Computed values

According to DFT (r2SCAN), an O atom (bonded to 1 In, 1 Ga and 1 Zn; 2.50 Å from the defect) at interstitial H (charge +1; as a hydroxyl; nearest metals Ga at 2.4 Å, Zn at 2.5 Å, In at 2.9 Å, Zn at 2.9 Å and Zn at 3.0 Å) in a-InGaZnO4 (low density, 5.24 g/cc) (remark: not checked against measurements; a learned potential made the glass; includes a lasting rearrangement of the glass; without the cell's charged background, about 0.2 eV higher per unit of positive charge; with the core hole its sign may differ) has an initial-state O 1s binding-energy shift (relative to its element's mean in the defect-free film) of 0.21 eV and an initial-state O 1s binding-energy shift (relative to the same atom without the defect) of 0.38 eV.